| Compound | Symmetry | Theory | Bulk modulus [GPa] |
|---|---|---|---|
| monoclinic SnZnLi₂Se₂S₂ | Pc | r²SCAN | 38 |
| orthorhombic silver antimony sulfide | Pnma | r2SCAN+rVV10 | 30 |
| tetragonal Mg₂Rb₃Cl₇ | I4/mmm | r2SCAN+rVV10 | 30 |
| tetragonal Ga₃In₅N₈ | P-4 | r²SCAN | 159 |
| hexagonal NbCsSe₂ | P6₃/mmc | r2SCAN+rVV10 | 64 |
| tetragonal CuPt₈W | I4/mmm | r²SCAN | 264 |
| Au7Al16As | Fm-3m | r²SCAN | 113 |
| tetragonal magnesium germanium nitride | I-42d | r2SCAN+rVV10 | 166 |
| monoclinic SnHgAg₂Se₂S₂ | C2 | r2SCAN+rVV10 | 42 |
| tetragonal Al₂TiHf | I4/mmm | r²SCAN | 117 |
| Mn2Pt5Ga | Pbam | r²SCAN | 206 |
| monoclinic TaLi₁₄CsSb₄S₂₀ | P2₁ | r2SCAN+rVV10 | 28 |